Computed values

| crystal | symmetry | system | method | result |
|---|---|---|---|---|
| MnP-type NiSi | Pnma | - | PBEsol | longest distance from Ni to its first shell of neighbours 2.667 Å |
| PtNiSi2 | Pmn21 | - | PBE | longest distance from Ni to its first shell of neighbours 2.837 Å |
| Ni₅AgIn₆ | Pmmm | - | PBE | longest distance from Ni to its first shell of neighbours 2.825 Å |
| Ni4B3 | C2/c | -2% biaxial strain in the (001) plane | LDA | longest distance from Ni to its first shell of neighbours 2.220 Å; strain normal to the (001) plane 1.960 % |